{"compound": "bare amorphous Al2O3", "system": "surface Al atom (bonded to 5 O; 2.4 Å below the adsorbate-free surface's top heavy atom) beside intact adsorbed ZrCl4, coverage 0.90 per nm²", "method": "HSE06 ΔSCF on r²SCAN+rVV10 geometries", "remark": "its lab check passed, but had no case like this; one small patch, and a learned potential made the glass; its calibration, in a metal, may not carry over; at best metastable, as a reacted form is lower", "core-level Al 2p3/2 binding energy (from the vacuum level of the adsorbate-free surface, calibrated to one measured line) [eV]": 80.25}
{"compound": "bare Rh(111) slab", "system": "Al atom (in C2H6Al; bonded to 2 C, and to 3 Rh of the surface) of the adsorbed product of the step AlMe3 → AlMe2* + Me*, at a coverage of 1.01/nm²", "method": "RPBE ΔSCF on r²SCAN+rVV10 geometries", "remark": "its lab check passed, but had no case like this; its calibration, in a metal, may not carry over; the product may have lower forms", "core-level Al 2p3/2 binding energy (from the Fermi level, calibrated to one measured line) [eV]": 72.60}
{"compound": "clean (110)-oriented RuAl surface", "system": "surface Al atom (bonded to 6 Ru and 3 Al, and to Ru of the adsorbate; 0.1 Å below the adsorbate-free surface's top heavy atom; one of 2 alike) beside intact adsorbed (2,4-dimethylpentadienyl)(ethylcyclopentadienyl)ruthenium, at a coverage of 1.00/nm²", "method": "r²SCAN ΔSCF on r²SCAN+rVV10 geometries", "remark": "its lab check passed, but had no case like this; partly dissociated, with a bond stretched by over 18%; its calibration, in a metal, may not carry over", "core-level Al 2p3/2 binding energy (from the Fermi level, calibrated to one measured line) [eV]": 71.71}
{"compound": "bare AlN(10-10)", "system": "surface Al atom (bonded to 3 N, and to Cl of the adsorbate; level with the adsorbate-free surface's top heavy atom; Al-N 1.84 to 1.95 Å, Al-adsorbate Cl 2.20 Å; one of 2 alike) beside intact adsorbed TaCl5, coverage 1.08 per nm²", "method": "PBEsol ΔSCF on r²SCAN+rVV10 geometries", "remark": "its lab check passed, but had no case like this; partly dissociated, with a bond stretched by over 18%; its calibration, in a metal, may not carry over; at best metastable, as a reacted form is lower", "core-level Al 2p3/2 binding energy (from the vacuum level of the adsorbate-free surface, calibrated to one measured line) [eV]": 78.54}